DFT results

monoclinic hafnium oxide (P2₁/c, No. 14), Sn-for-Hf substitution paired with a W-for-Hf substitution, charge -1, spin 1/2, about C1 symmetry, nucleus: O with 3 Hf at 2.12 to 2.19 Å and 1 Sn at 2.33 Å, 5.57 Å from the atom with the most spin | HSE (remark: this charge is never the stable one; may be spin-contaminated) | p contribution to the site's PAW-sphere spin magnetisation -0.054 electrons